Within r2SCAN, the fcc Cu Σ3(112)[1-10] symmetric tilt GB with Al solute (substituted for Cu, areal solute concentration 6.39 atoms/nm²) is found to have a d_min(Al-Cu) of 2.53 Å, a min. Al-Al interatomic distance, d_min of 2.53 Å and an expansion normal to the boundary relative to the clean boundary of 0.07 Å.